DFT results

PBE run on L12 CrPt₃ finished: calculated density = 17.65 g/cc, signed distance to the hull of all other phases (positive above) = -35 meV/atom, atomisation energy per atom = 5.43 eV/atom, DOS(EF) = 1.37 per eV per atom
r2SCAN+rVV10 run on FrCuNpTe₃ [Cmcm, #63] finished: calculated density = 7.09 g/cc, signed distance to the hull of all other phases (positive above) = -25 meV/atom
r2SCAN+rVV10 run on Ag₄AuSbTe₄ [Cc, #9] finished: calculated energy gap = 0.1 eV
r²SCAN run on KFeI₄ [P4/nbm, #125] finished: calculated density = 3.82 g/cc, signed distance to the hull of all other phases (positive above) = 31 meV/atom, atomisation energy per atom = 2.55 eV/atom